Simulation summary

DFT-PBEsol run on EuGe2-type barium silicide, uniaxially strained by -2.4% along [0001] finished: lowest optical phonon at the zone centre (negative if imaginary) = 149.4 cm⁻¹
TASK run on AuCuGa2O4 (P-6m2, hexagonal) finished: hole mass (harmonic mean over directions) = 0.477 m_e
PET-OMat-S (machine-learned potential) run on Ba4AsBr5 (Immm, orthorhombic) finished: shear modulus (Hill average) = 9.90 GPa, Young's modulus (Hill average) = 25.07 GPa, Poisson's ratio (Hill average) = 0.266, longitudinal speed of sound in a polycrystal = 2.769 km/s, transverse speed of sound in a polycrystal = 1.563 km/s, elastic Debye temperature = 149.0 K
DFT-PBEsol run on CdHfN2 (I-42d, tetragonal) finished: lowest optical phonon at the zone centre (negative if imaginary) = 98.24 cm⁻¹, mean electronic relative permittivity = 6.832, long-wavelength refractive index (mean over directions) = 2.614, birefringence (extraordinary less ordinary index) = 0.031
GFN1-xTB (tight binding) run on Ge2Si3 (R3m, rhombohedral) (remark: without LO-TO splitting) finished: highest zone-center phonon = 438 cm⁻¹
DFT-HSE06 run on WZnAl2 (I-4m2, tetragonal), external pressure of 5 GPa finished: lowest optical phonon at the zone centre (negative if imaginary) = 148.9 cm⁻¹
DFT-PBEsol run on TiV2WN4 (P3m1, trigonal) finished: volume = 9.1 Å³ per atom
DFT-PBEsol run on Mg4ZnO5 (I4/mmm, tetragonal) finished: electron effective mass = 0.34 electron masses